Calculated properties

We ran a mean-field microkinetic model on RPBE//rev-vdW-DF2 (worse than guessing on published processes) on the thermal ALD cycle Ru(Me-amd)2(CO)₂ / purge / SiH(CH₃)₃ / purge for Ru on Ru(0001) (doses: 10 Pa for 2 s then 100 Pa for 10 s, with 5 s purges, Me-amd: N,N'-dimethylacetamidinate) (remark: this model missed its lab check; the model has no sink for the precursor's carbon, so any that stays limits growth; no growth of Ru, with solid C favoured; that may be false, as this functional puts deposition too far uphill; not yet steady) and found that its net Ru loading per cycle at T = 100 °C is 0.00 atoms/nm².